orthorhombic Au₂InSn (Pmmn), (001) facet, terminated by In over 2 Au by DFT (r2SCAN) => isotropic surface stress f (tensile positive) -0.2 N/m
millerite (nickel(II) sulfide) (R3m), (11-20) facet, terminated by S over Ni by DFT (r2SCAN) => isotropic surface stress f (tensile positive) 0.5 N/m
tetragonal VRhZn (P4/nmm), (001) facet, terminated by Zn over Rh by DFT (r2SCAN) => isotropic surface stress f (tensile positive) 2.1 N/m
MgMnGe (P4/nmm), (101) surface, ending in Mg over Mn by DFT (r2SCAN) => isotropic surface stress f (tensile positive) -0.5 N/m
CaRhIn4 (Pmma), (001) surface, ending in Ca over 2 In by DFT (r2SCAN) => isotropic surface stress f (tensile positive) 1.4 N/m
Cs5FeO4 (P21/c), (100) surface, ending in Cs over O and Cs by r2SCAN+U+rVV10 (remark: The ionisation energy lies outside the usual range, so it may be wrong) => isotropic surface stress f (tensile positive) 0.4 N/m
UAsP (P4/nmm), (001) surface, ending in P over U by DFT (r2SCAN) => isotropic surface stress f (tensile positive) 2.5 N/m
monoclinic copper diselenite (C2/c), (310) facet, terminated by Se (out of SeO₂) over 3 O, 2 O (out of SeO₂) and Cu₂Se₂ by r2SCAN+rVV10 => isotropic surface stress f (tensile positive) 0.1 N/m
tetragonal LaPdAsO (P4/nmm), (100) facet, terminated by LaPdAsO over LaPdAsO by DFT (r2SCAN) => isotropic surface stress f (tensile positive) 0.8 N/m
cubic SrVO3 (Pm-3m), (211) surface, ending in half a plane of O over SrVO by DFT (r2SCAN) => isotropic surface stress f (tensile positive) -0.5 N/m
triclinic La₆SnO₁₂ (P-1), (20-1) facet, terminated by O over 3 O by DFT (r2SCAN) => isotropic surface stress f (tensile positive) 0.4 N/m
orthorhombic Hg₄Se₃S (Pmn2₁), (010) facet, terminated by Hg₂SeS over Hg₂Se₂ by r2SCAN+rVV10 => isotropic surface stress f (tensile positive) 0.2 N/m
hexagonal LaMg₂ (P6₃/mmc), (10-11) facet, terminated by a half-occupied layer of Mg over 2 Mg by DFT (r2SCAN) => isotropic surface stress f (tensile positive) 0.7 N/m
tetragonal Zr₂NbPd (P4/mmm), (101) facet, terminated by a half-occupied layer of Nb over Zr by DFT (r2SCAN) => isotropic surface stress f (tensile positive) 1.2 N/m
rhombohedral Sc₄RuCu₂Ga (R-3m), (0001) facet, terminated by a half-occupied layer of Ga over Sc by DFT (r2SCAN) => isotropic surface stress f (tensile positive) 1.4 N/m
PrCoGa (Pnma), (001) surface, ending in Pr over Ga by DFT (r2SCAN) => isotropic surface stress f (tensile positive) 1.7 N/m
cubic cesium (Im-3m), (110) facet, terminated by a half-occupied layer of Cs over Cs by DFT (r2SCAN) => isotropic surface stress f (tensile positive) 0.0 N/m
orthorhombic Tb₂Ni₂In (Cmmm), (110) facet, terminated by a half-occupied layer of In over Ni by DFT (r2SCAN) => isotropic surface stress f (tensile positive) 1.3 N/m
tetragonal CeCuSb₂ (P4/nmm), (101) facet, terminated by Sb over CuSb by DFT (r2SCAN) => isotropic surface stress f (tensile positive) 0.8 N/m
monoclinic TiSi₂O₆ (C2/c), (100) facet, terminated by a half-occupied layer of O over Si, a half-occupied layer of O and O by DFT (r2SCAN) => isotropic surface stress f (tensile positive) -1.3 N/m
monoclinic Sc₄Te₅Se (C2/m), (001) facet, terminated by a half-occupied layer of Te over Te and Sc by r2SCAN+rVV10 => isotropic surface stress f (tensile positive) -0.1 N/m
monoclinic Ag₂ZrTe₃ (C2/m), (40-1) facet, terminated by Te over a half-occupied layer of Ag and Te by r2SCAN+rVV10 => isotropic surface stress f (tensile positive) 0.2 N/m
BaYAgO3 (P21/m), (100) surface, ending in Ba over O by DFT (r2SCAN) => isotropic surface stress f (tensile positive) 0.1 N/m
monoclinic lithium hexatitanate (C2/m), (20-1) facet, terminated by Li (out of LiO) over O, O (out of LiO) and Ti by DFT (r2SCAN) => isotropic surface stress f (tensile positive) 0.8 N/m
orthorhombic YNbO₂(SeO₃)₂ (Cmce), (110) facet, terminated by 3 O over 3 O and OSe by DFT (r2SCAN) => isotropic surface stress f (tensile positive) 0.0 N/m
CsCl-type rhodium aluminide, (100) facet, terminated by a half-occupied layer of Al over Rh by DFT (r2SCAN) => isotropic surface stress f (tensile positive) 2.9 N/m
monoclinic Ba₅SrAu₅ (C2/m), (001) facet, terminated by a half-occupied layer of Ba over BaAu by DFT (r2SCAN) => isotropic surface stress f (tensile positive) 0.2 N/m
DyCrO4 (I41/amd), (101) surface, ending in Dy over O by DFT (r2SCAN) => isotropic surface stress f (tensile positive) -0.6 N/m
hexagonal LaMgAg (P-62m), (10-10) facet, terminated by La over Ag by DFT (r2SCAN) => isotropic surface stress f (tensile positive) 0.7 N/m
tetragonal TbRu₂Ge₂ (I4/mmm), (001) facet, terminated by a half-occupied layer of Tb over Ge by DFT (r2SCAN) => isotropic surface stress f (tensile positive) 0.3 N/m
orthorhombic Fe₃Ni₂ (Immm), (015) facet, terminated by Fe₃Ni₂ over Fe₃Ni₂ by DFT (r2SCAN) => isotropic surface stress f (tensile positive) 2.1 N/m
Mn5Si3-type pentatitanium trisilicide, (10-11) facet, terminated by a half-occupied layer of Ti over Si by DFT (r2SCAN) => isotropic surface stress f (tensile positive) 2.0 N/m